Simulation summary

Q: What does r²SCAN ΔSCF on r²SCAN+rVV10 geometries give for a surface Ti atom (bonded to 5 O and H; 0.8 Å below the adsorbate-free surface's top heavy atom) beside intact adsorbed SiHMe3 on clean anatase TiO2(101) (adsorbed at an areal density of 0.86/nm²) (remark: its lab check passed, but had no case like this; its calibration, in a metal, may not carry over; less sure for a transition metal in a compound)?
A: The core-level Ti 2p3/2 binding energy (from the vacuum level of the adsorbate-free surface, calibrated to one measured line) is 463.28 eV.